Calculated properties

We ran DFT-HSE06 on a Ge_Ga center (site 1 of 2) in In4Ga2PAs5 (Pm) (25% Ge-doped) and found that its calculated energy gap between occupied and unoccupied states is 0.000 eV. When BaPd4B (Pnma) is calculated with AM05, the D(E) averaged from about 0.4 eV below to about 0.4 eV above EF is 0.294 states/eV per atom.